Compound, System, Method, Remark, Result
monoclinic zirconia, "strontium–silicon complex (Sr_Zr–Si_Zr), charge -2, C1 symmetry, local vibrational mode: the highest of 3, mainly a stretch of O-Si", PBEsol at r2SCAN's lattice, "its lab check passed, but had no case like this; the structure may be metastable in r2SCAN", ν_harm 955 cm⁻¹
gaseous In(NEtMe)3, name: tris(ethylmethylamido)indium, binary-encounter-Bethe (BEB) theory on G0W0 levels//ωB97X-D3(BJ), not checked against measurements, total ionisation cross section σ_ion for 8 eV electrons 0.129 Å²; total ionisation cross section σ_ion for 10 eV electrons 1.29 Å²; total ionisation cross section σ_ion for 12 eV electrons 2.70 Å²; total ionisation cross section σ_ion for 15 eV electrons 6.57 Å²; total ionisation cross section σ_ion for 20 eV electrons 15.2 Å²; total ionisation cross section σ_ion for 30 eV electrons 27.6 Å²